crystal & symmetry & case & theory & shortest O-W distance [Å] & shortest O-C distance [Å] & distance of O from the nearest ideal W site (an occupied one) [Å] & distance of O from the nearest vacated C site [Å] \\
\hline
W2C & P-31m & O trapped at a vacancy of C, the lowest of the inequivalent C sites, O next to 4 W and 2 C & DFT-r2SCAN & 1.95 & 2.51 & 1.71 & 1.9 \\